Simulation summary

Calculations on a (1 1 0)-oriented surface of CdIn2GeAs4 (space group I-42m, tetragonal) with r2SCAN+rVV10 yield a surface energy γ of 0.7 J/m².